{"compound": "dehydrated amorphous SiO2 with strained, exposed Si sites and 1.4 free OH/nm²", "system": "N atom (bonded to 2 C and Zr, and to Si of the surface; one of 2 alike) of intact adsorbed Zr(NMe2)4, 0.69 nm⁻² coverage", "method": "HSE06 ΔSCF on r2SCAN+rVV10 geometries", "remark": "not checked against measurements; one small patch, and a learned potential made the glass; the surface is metastable, as it has a lower form", "binding-energy shift of the N 1s photoelectron peak relative to the N site bonded to 2 C and Zr in the gas-phase TDMAZ precursor [eV]": 2.23}
{"compound": "corundum (Al2O3)", "system": "S_O, charge +1, spin 1/2, about C2 symmetry, nucleus: S with 4 Al at 2.13 to 2.28 Å, part of the defect and with the most spin", "method": "DD-PBE0 on HSE06 geometries", "remark": "this charge is never the stable one; the isotropic part lacks core polarization", "A_iso(³³S) [MHz]": 26.5, "³³S axial hyperfine coupling constant b (where A∥ = a + 2b) [MHz]": 74.8}